Crystal	Symmetry	Method	n∞	Clamped-ion dielectric permittivity ε(∞)	Index of refraction at 589 nm	Optical birefringence (λ → ∞)	Birefringence value (Δn) at λ = 589 nm	Photon energy at which the direct absorption coefficient reaches 1 μm⁻¹ [eV]
C₃₂H₂₆N₂O₁₂	P-1	r2SCAN+rVV10 shifted to the HSE06 gap	1.92	3.67	1.84	0.410	1.014	1.64